DFT results

| Compound | Symmetry | System | Method | E_f [eV atom⁻¹] | measured |
|---|---|---|---|---|---|
| irarsite (IrAsS) | P2₁3 | - | HSE06 | -0.78 | - |
| Ba₂ZnTeO₆ | R3̄m | - | r2SCAN+rVV10 | -2.29 | - |
| Ti2InC | P63/mmc | - | r²SCAN | -0.80 | - |
| MnSc₂N₂ | I4/mmm | - | r²SCAN | -1.63 | - |
| KAlSn₅ | C2 | - | r2SCAN+rVV10 | -0.11 | - |
| D88 Zr₅Si₃ | - | - | r²SCAN | -0.87 | formation enthalpy = -576.1 kJ/mol (hexagonal) |
| RbTaTeO₆ | Imma | - | r²SCAN | -2.17 | - |
| aluminium oxide (Al₂O₃) | C2/m | - | r²SCAN | -3.27 | Al2O3 (corundum, R-3c): formation enthalpy = -1675 kJ/mol, or -3.472 eV/atom |
| YGe₂Si₆O | R3̄m | - | r²SCAN | -0.71 | - |
| Ca4In2Te5 | R-3m | - | r²SCAN | -1.46 | - |
| lithium zirconium nitride (Li₂ZrN₂) | P3̄m1 | - | r²SCAN | -1.31 | - |
| TiW2O8 | C2/c | - | r2SCANh | -2.53 | - |
| Tl₂AlTa₂VO₁₀ | Pna2₁ | - | r²SCAN | -2.60 | - |
| LaYSnTe₇ | Amm2 | - | optB86b-vdW | -0.85 | - |
| magnesium tetraphosphide (MgP₄) | P2₁/c | - | r²SCAN | -0.40 | - |
| HgMoAsPSe₂ | P3m1 | no spin | r2SCAN+rVV10 | -0.34 | - |